First-principles data

Compound  System  Method  Remark  Result
CH2NH2* → CHNH2* + H* on Ru(10-15)  -  rev-vdW-DF2  not checked against measurements  reaction energy relative to isolated adsorbed species, without coadsorbate interactions -0.01 eV
a-SiO2 (4.1 OH/nm²)  reaction [C2F3O2]* + Ru(EtCp)2 → EtCp* + [C2F3O2]Ru(EtCp) (Ru(EtCp)2 = bis(ethylcyclopentadienyl)ruthenium) at a full inhibitor layer of CF3COOH (bound by CF3COOH + OH* → C2O2F3* + H2O; 3.4 per nm²), less one molecule per cell,, 1.45 nm² supercell  optB88-vdW//r2SCAN+rVV10  not checked against measurements; one patch of a glass that a learned potential made; the by-product is still bonded; the slab has a lower form  ΔE (separated reactants → intermediate with by-product still attached) 1.09 eV